Calculated properties

At the PBE level, ordered Ga0.625Al0.375N (space group #8) shows a minimum first-shell coordination distance d_min of N of 1.900 Å and a longest N–neighbour distance in the first coordination sphere of 1.984 Å. At the PBEsol level, GeSi2N4 (space group Pm) shows a minimum first-shell coordination distance d_min of N of 1.726 Å and a longest N–neighbour distance in the first coordination sphere of 1.847 Å. At the PBEsol level, Mg2SnGeN4 (space group #7) shows a minimum first-shell coordination distance d_min of N of 1.866 Å and a longest N–neighbour distance in the first coordination sphere of 2.118 Å. According to PBEsol, ZnGeN2 (space group #156) (+2.25% biaxial strain in the (0001) plane) (remark: doubtful) has a minimum first-shell coordination distance d_min of N of 1.789 Å. At the LDA level, YScAl2N4 (space group P2/m) shows a minimum first-shell coordination distance d_min of N of 2.071 Å and a longest N–neighbour distance in the first coordination sphere of 2.283 Å. According to PBE, Y2Sc3AlN6 (space group #12) has a minimum first-shell coordination distance d_min of N of 2.163 Å and a longest N–neighbour distance in the first coordination sphere of 2.405 Å. According to PBEsol, HfZrTi4N6 (space group #5) has a minimum first-shell coordination distance d_min of N of 2.096 Å and a longest N–neighbour distance in the first coordination sphere of 2.230 Å. According to PBEsol, HfTi5N6 (space group #12) has a minimum first-shell coordination distance d_min of N of 2.063 Å and a longest N–neighbour distance in the first coordination sphere of 2.180 Å.